DFT (PBEsol) gives Ge substituting for Ga in GaIn3O6 (space group R3) (1 in 4) a substitution energy of 1.03 eV.

DFT (PBE) gives a neutral Ge vacancy (next to 6 S) in Ge4S7Se (space group R3m) (24-atom cell, from the pure elements) (remark: doubtful: it includes the strain energy of another functional's geometry) a formation energy of 4.26 eV.

DFT (PBE) predicts that In substituting for Sn in SnGeSiN4 (space group Cc) (1 in 4) (remark: doubtful: it includes the strain energy of another functional's geometry) has a substitution energy of 1.32 eV.

optB88-vdW gives a neutral vacant Pt site in rhombohedral PtIr (space group R-3m) (supercell of 32 atoms) a density of states within about 0.4 eV of the Fermi level of 1.247 states/eV per atom.

r2SCAN+D3(BJ) gives a sheet of 4H-SnS2 (space group P63mc) (2 layers) an electron affinity of 5.27 eV. When SnS2 (P-3m1) is measured, the electron affinity is 4.2 eV.

DFT (PBEsol) gives the B11 AgZr (100) surface (space group P4/nmm) (5.2 Å thick) a mean distance to the nearest neighbour of 2.864 Å, a distance between the film's outermost nuclei of 3.373 Å and a shortest distance between two atoms of 2.842 Å.

HSE06@PBE predicts that Zr-site Hf (next to 4 S and 4 Se) in a sheet of ZrSeS<sub>2</sub> (1/8 substitution) (remark: doubtful) has an electron affinity of 4.29 eV.

DFT (PBE) gives Zr-site Bi in orthorhombic SrZrO<sub>3</sub> (strontium zirconium oxide) (space group Imma) (1/6 substitution) a lattice constant a of 5.914 Å, a lattice constant b of 8.294 Å, a lattice constant c of 5.909 Å, a mean distance from the doped site to its 6 nearest neighbours of 2.229 Å and a change in volume per atom of 2.262 %.

MACE-MPA-0 (machine-learned potential) predicts that the L10 InMg (110) surface (11.6 Å thick) has a surface energy of 0.51 J/m².

rev-vdW-DF2 predicts that a two-dimensional structure of trigonal SiH (space group P-3m1) (1-layer) has a calculated band gap of 2.21 eV.

DFT (PBE) gives a neutral vacant Cd site (site 6 of 6) in monoclinic Cd<sub>6</sub>TeS<sub>3</sub>Se<sub>2</sub> (space group Cm) (36 atoms per supercell, pure elements as reference) a formation energy of 3.37 eV.

revPBE gives monoclinic TaLaSr<sub>2</sub>As<sub>4</sub> (space group C2/m) (remark: doubtful: it includes the strain energy of another functional's geometry) a formation energy of -0.96 eV per atom.